First-principles data

WC predicts that BeCN2 in I-42d (+1.5% biaxial strain in the (001) plane, other dimensions held) has a calculated smallest direct gap of 4.523 eV.
DFT-HSE06 predicts that Ga3Al3Sb2PAs3 in Cm (-3% uniaxial strain along [100]) has a calculated smallest direct gap of 1.678 eV, a hole mass (harmonic mean over directions) of 0.194 m_e, an energy relative to the unstrained cell of 7.903 meV/atom and a uniaxial stress, positive in tension of -3.377 GPa.
DFT-HSE06 predicts that YInN2 in C2/m has a calculated smallest direct gap of 2.438 eV.
GW (G0W0 from HSE06) predicts that SiGe3N4O2 in P1 (+4.5% biaxial strain in the (001) plane, other dimensions held) has a calculated smallest direct gap of 5.109 eV.
r2SCAN0 gives MgPb2ZnTe4 in P3m1 a calculated smallest direct gap of 2.595 eV.
DSH gives C7H3F2N in P2_1/m (at 3 GPa) a calculated smallest direct gap of 5.822 eV.
HSE06+D3(BJ) predicts that C6H9N5Pd in P-1 (at 8 GPa) has a calculated smallest direct gap of 4.156 eV.
GW (G0W0 from PBE) gives Pb2CdSnTe4 in R3m (-1% uniaxial strain along [0001]) a calculated smallest direct gap of 0.824 eV.